Computed values

Task: estimate the r²SCAN result for Li6P2Te7Se (Pm, no. 6) (remark: doubtful: the cell and its end members may not have kept one structure).
Answer: ΔE_mix vs. Pmn21 Li3PSe4 and Pmn21 Li3PTe4 3.052 meV/atom